With r²SCAN, we obtain for a (11$\bar{2}$0)-oriented rhombohedral PdRuSi$_4$ surface (R$\bar{3}$m) (film thickness 4.0 Å) a density of states within about 0.2 eV of the Fermi level of 0.267 states/eV per atom.
With PBE, we obtain for a (110) film of ScSe (thickness ~12 Å, Te replacing the outermost Se atoms) a density of states within about 0.2 eV of the Fermi level of 0.595 states/eV per atom.
Calculations on a (001)-oriented orthorhombic PtCo surface (Pmma) (film thickness 18.2 Å) with PBEsol yield a density of states within about 0.2 eV of the Fermi level of 1.115 states/eV per atom, a spin polarisation near the Fermi level of -62.81 % and a largest spin moment on one atom of 1.951 μB.
Calculations on a (010)-oriented orthorhombic FeCo surface (Amm2) (film thickness 4.0 Å) with PBE yield a density of states within about 0.2 eV of the Fermi level of 0.894 states/eV per atom, a spin polarisation near the Fermi level of -59.91 % and a largest spin moment on one atom of 2.784 μB.
With LDA+SOC, we obtain for LaGa2 (P6/mmm) a density of states within about 0.2 eV of the Fermi level of 0.565 states/eV per atom and a mean Fermi velocity of 4.562 10⁵ m/s.
With PBEsol, we obtain for the (100) surface of Si3C2Ge (I-4m2) (9.8 Å film) (remark: doubtful: the k-mesh, or the interpolation on it, may be too coarse) a density of states within about 0.2 eV of the Fermi level of 0.124 states/eV per atom.
Calculations on tistarite (Ti$_2$O$_3$) with PBE (remark: doubtful) yield a density of states within about 0.2 eV of the Fermi level of 0.443 states/eV per atom.
Calculations on a (001)-oriented C54 TiSi$_2$ surface (Fddd) (film thickness 4.3 Å) with LDA yield a density of states within about 0.2 eV of the Fermi level of 0.757 states/eV per atom.
Calculations on a (11$\bar{2}$0)-oriented rhombohedral SnCdAs$_2$ surface (R$\bar{3}$m) (film thickness 6.0 Å) with r²SCAN yield a density of states within about 0.2 eV of the Fermi level of 0.792 states/eV per atom.
Calculations on Cu2HfP2 (P-3m1) with r²SCAN yield a density of states within about 0.2 eV of the Fermi level of 0.104 states/eV per atom.
Calculations on PtNiAl3 (P3m1) with PBE yield a density of states within about 0.2 eV of the Fermi level of 0.215 states/eV per atom, a shear modulus (Hill average) of 77.94 GPa, a Young's modulus (Hill average) of 197.3 GPa, an elastic constant C11 of 229.2 GPa, an elastic constant C12 of 90.69 GPa and an elastic constant C13 of 85.85 GPa.
With PBE+D3, we obtain for a (111)-oriented fcc Cu surface (film thickness 4.2 Å) a density of states within about 0.2 eV of the Fermi level of 0.344 states/eV per atom.